DFT results

Calculations on Au on Si's site next to interstitial H in diamond cubic Si in Fd-3m (charge -1, spin 1/2, about C1 symmetry, nucleus: Si with 4 Si at 2.36 to 2.37 Å, 7.72 Å from the atom with the most spin) with PBEsol on HSE06 geometries yield a net unpaired spin inside the atomic Voronoi polyhedron of 0.032 electrons.